First-principles data

Compound & Symmetry & System & Theory & Mean electron mass [m_e] \\
\hline
ZnSnP2 & I-42d & on the lattice of ZnGeP2 & PBE & 0.33 \\
Ga$_2$HgPb$_2$O$_6$ & R-3m & - & PBE+D3 & 0.35 \\